r²SCAN+rVV10 predicts that the reaction O-H* + InMe3 → O-InMe2* + CH4 (first ligand exchange) on α-quartz SiO2(0001) with 9.7 geminal silanols per nm² (1.44 nm² cell) has an interatomic distance of the newly created In-O bond in the reaction product of 2.12 Å.
LAK on r²SCAN geometries predicts that an O atom (bonded to 3 In and 1 Zn; 3.08 Å from the defect) at an O vacancy (charge 0; the missing O was bonded to 1 In and 2 Zn; nearest metals Zn at 1.6 Å, Zn at 1.6 Å, In at 2.1 Å, Zn at 2.8 Å and In at 3.0 Å) in In-Ga-Zn oxide (amorphous, 1:1:2 metal atomic ratio) (remark: such values missed their lab check; a learned potential made the glass) has a ¹⁷O NMR quadrupolar coupling parameter C_Q of 1.24 MHz.